Simulation summary

At the r2SCAN meta-GGA level, CaPdAs<sub>2</sub> in Cmcm shows a states at the Fermi level per eV per atom of its element (Ca 3d) of 0.15, a states at the Fermi level per eV per atom of its element (Pd 4d) of 0.29, a states at the Fermi level per eV per atom of its element (As 4s) of 0.036 and a states at the Fermi level per eV per atom of its element (As 4p) of 0.37. At the r2SCAN meta-GGA level, LaMgPd4Zn2 in R-3m shows a states at the Fermi level per eV per atom of its element (La 5d) of 1.00, a states at the Fermi level per eV per atom of its element (La 4f) of 0.10, a states at the Fermi level per eV per atom of its element (Pd 4d) of 0.17 and a states at the Fermi level per eV per atom of its element (Zn 3d) of 0.009. According to r2SCAN meta-GGA, FePd<sub>12</sub>In<sub>3</sub> in P4/mmm has a states at the Fermi level per eV per atom of its element (Fe 3d) of 0.49, a states at the Fermi level per eV per atom of its element (Pd 4d) of 0.62, a states at the Fermi level per eV per atom of its element (In 5s) of 0.16 and a states at the Fermi level per eV per atom of its element (In 5p) of 0.16. According to r2SCAN+rVV10, CaAuBi in P6<sub>3</sub>mc has a states at the Fermi level per eV per atom of its element (Ca 3d) of 0.022, a states at the Fermi level per eV per atom of its element (Au 5d) of 0.012, a states at the Fermi level per eV per atom of its element (Bi 6s) of 0.006 and a states at the Fermi level per eV per atom of its element (Bi 6p) of 0.068. At the r2SCAN meta-GGA level, La<sub>2</sub>Rh<sub>5</sub>Ga<sub>2</sub>Sn in P4/mbm shows a states at the Fermi level per eV per atom of its element (Sn 5p) of 0.29. According to r2SCAN meta-GGA, ordered MgIn<sub>0.8</sub>Al<sub>0.2</sub> in P4/mmm has a states at the Fermi level per eV per atom of its element (In 5s) of 0.12, a states at the Fermi level per eV per atom of its element (In 5p) of 0.42 and a states at the Fermi level per eV per atom of its element (Al 3p) of 0.41. According to r2SCAN meta-GGA, YNiRh in Imma has a states at the Fermi level per eV per atom of its element (Y 4d) of 0.52, a states at the Fermi level per eV per atom of its element (Ni 3d) of 1.04 and a states at the Fermi level per eV per atom of its element (Rh 4d) of 0.79. At the r2SCAN meta-GGA level, TaCoRuIn in F-43m shows a states at the Fermi level per eV per atom of its element (Ta 5d) of 0.43, a states at the Fermi level per eV per atom of its element (Co 3d) of 0.35, a states at the Fermi level per eV per atom of its element (Ru 4d) of 0.40, a states at the Fermi level per eV per atom of its element (In 5s) of 0.012 and a states at the Fermi level per eV per atom of its element (In 5p) of 0.20. At the r2SCAN+rVV10 level, La<sub>5</sub>InS<sub>4</sub> in I4/m shows a states at the Fermi level per eV per atom of its element (La 5d) of 0.52, a states at the Fermi level per eV per atom of its element (La 4f) of 0.11, a states at the Fermi level per eV per atom of its element (In 5s) of 0.004, a states at the Fermi level per eV per atom of its element (In 5p) of 0.42 and a states at the Fermi level per eV per atom of its element (S 3p) of 0.051. According to r2SCAN meta-GGA, V<sub>2</sub>FeNiIr<sub>2</sub>Al<sub>2</sub> in P-4m2 has a states at the Fermi level per eV per atom of its element (V 3d) of 1.12, a states at the Fermi level per eV per atom of its element (Fe 3d) of 0.80, a states at the Fermi level per eV per atom of its element (Ni 3d) of 1.06, a states at the Fermi level per eV per atom of its element (Ir 5d) of 0.36 and a states at the Fermi level per eV per atom of its element (Al 3p) of 0.17. At the r2SCAN+rVV10 level, Zr<sub>4</sub>PTe<sub>4</sub> in C2/m shows a states at the Fermi level per eV per atom of its element (Zr 4d) of 0.55, a states at the Fermi level per eV per atom of its element (P 3p) of 0.024, a states at the Fermi level per eV per atom of its element (Te 5s) of 0.004 and a states at the Fermi level per eV per atom of its element (Te 5p) of 0.077. At the r2SCAN meta-GGA level, Zr<sub>6</sub>CoP<sub>2</sub> in P-62m shows a states at the Fermi level per eV per atom of its element (Zr 4d) of 1.02, a states at the Fermi level per eV per atom of its element (Co 3d) of 0.78 and a states at the Fermi level per eV per atom of its element (P 3p) of 0.090. According to r2SCAN meta-GGA, Mn<sub>6</sub>RuPt in P4/mmm has a states at the Fermi level per eV per atom of its element (Mn 3d) of 0.33, a states at the Fermi level per eV per atom of its element (Ru 4d) of 0.47 and a states at the Fermi level per eV per atom of its element (Pt 5d) of 0.11. At the r2SCAN meta-GGA level, V6PtSn in Pm-3 shows a states at the Fermi level per eV per atom of its element (V 3d) of 1.15, a states at the Fermi level per eV per atom of its element (Pt 5d) of 0.44, a states at the Fermi level per eV per atom of its element (Sn 5s) of 0.020 and a states at the Fermi level per eV per atom of its element (Sn 5p) of 0.18. According to r2SCAN meta-GGA, SrRhZn<sub>2</sub> in R-3m has a states at the Fermi level per eV per atom of its element (Sr 4d) of 0.47, a states at the Fermi level per eV per atom of its element (Rh 4d) of 0.42 and a states at the Fermi level per eV per atom of its element (Zn 3d) of 0.011. At the r2SCAN meta-GGA level, BaSrGaGe in Amm2 shows a states at the Fermi level per eV per atom of its element (Ba 5d) of 0.34, a states at the Fermi level per eV per atom of its element (Sr 4d) of 0.43, a states at the Fermi level per eV per atom of its element (Ga 4s) of 0.013, a states at the Fermi level per eV per atom of its element (Ga 4p) of 0.60, a states at the Fermi level per eV per atom of its element (Ge 4s) of 0.004 and a states at the Fermi level per eV per atom of its element (Ge 4p) of 0.22.